Computed values

Q: What does HISS give for the (100) facet of monoclinic In$_{6}$GaBi$_{2}$ in C2/m (9.2 Å thick film)?
A: The mean density of states in a window of roughly ±0.2 eV centred on E$_{F}$ is 0.425 states/eV per atom.